DFT results

| crystal | symmetry | case | functional | remark | result | observed |
|---|---|---|---|---|---|---|
| Th₃Sn₂O₈ | I4/mmm | - | r2SCAN+rVV10 | - | enthalpy of formation -3.4 eV/atom | - |
| B11 ZrAg | - | - | DFT (PBE) | - | density ρ 8.15 g/cc; signed distance to the hull of all other phases (positive above) -39 meV per atom; cohesive energy of the solid 4.50 eV/atom; N(EF) 0.59 per eV per atom | - |
| CoNiSi | P6̄2m | - | DFT (r2SCAN) | - | max. atomic moment 1.16 μ_B; magnetization 0.12 T; unsigned degree of spin polarisation at EF 21 %; FM stabilisation energy against the most favourable competing order -36.9 meV per magnetic atom | - |
| BaNiGe | Pnma | (100) facet, spin-unpolarized | DFT (r2SCAN) | - | surface energy 0.8 J/m2 | - |
| Sc | Fm-3m | (331) surface | DFT (PBE) | - | WF 3.3 eV | Sc (phase not stated): work function 3.5 eV (polycrystal, preferred literature value) |
| AlHF2 | Cc | - | hybrid DFT (HSE06) | - | calculated band gap 6.9 eV | - |
| CsTh₂ZrAs₄ | R3̄m | - | DFT (r2SCAN) | - | magnetization M 0.0 μB per atom | - |
| WFeP | Pnma | (012) surface | DFT (r2SCAN) | - | WF 4.4 eV | - |
| InP film of thickness 1.4 µm and doping density 1.5 × 10^16 cm^-3 | - | - | golden-rule ionisation rates on PBE orbitals with energies matched to HSE06 | - | threshold energy for electron-initiated impact ionization 3.56 eV | - |
| NaMgAlH6 | R3 | - | hybrid DFT (HSE06) | - | calculated band gap 3.1 eV | - |
| SnAs₂O₇ | C2/c | - | hybrid DFT (HSE06) | - | calculated band gap 4.7 eV | - |
| YTiNbO6 | Cm | - | DFT (r2SCAN) | - | calculated smallest direct band-gap energy Eg,dir 3.94 eV | - |
| Cu2O, doped with 10^15 cm⁻³ N, grown at 600 °C with anion share 1 | - | - | HSE06 defect energies with PBEsol corrections | an upper limit | log₁₀(compensating charge density/cm⁻³) 12 | - |
| HfNI | R-3m | (0001) surface | HSE06, with the vacuum from r2SCAN+rVV10 | - | IP_HSE06 5.55 eV; depth of the HSE06 conduction band edge below the vacuum level at the most stable surface 3.79 eV | - |
| Cu₂CdI₄ | C2/m | - | optB86b-vdW | - | enthalpy of formation -0.3 eV/atom | - |
| Co₂Ni₃Al₄ | P3̄1m | - | DFT (r2SCAN) | - | enthalpy of formation -0.5 eV/atom | - |